Computed values

Q: What does DFT-r2SCAN give for lead tin arsenide (PbSnAs2) (space group R3m) (ε_biax = +1.6% in the (0001) plane, all other strains zero) (remark: doubtful: the k-points may have missed a band edge, or a crossing of bands)?
A: The computed band gap Eg is 0.23 eV.

Task: estimate the DFT-PBEsol result for HfNbO4 (space group P-4m2) (-1.5% uniaxial strain along [100]).
Answer: computed band gap Eg 0.00 eV

Task: estimate the DFT-PBEsol result for wurtzite SiC (hexagonal wurtzite as starting point).
Answer: computed band gap Eg 2.12 eV
In experiments on it, the band gap is 3.3 eV (2H, indirect).

Q: What does DFT-PBEsol give for zirconium titanium oxide (Zr3TiO8) (space group P-43m)?
A: The computed band gap Eg is 3.41 eV.